## In3AsTe3 (space group Cm)
HSE results
theoretical minimum direct band gap: 0.45 eV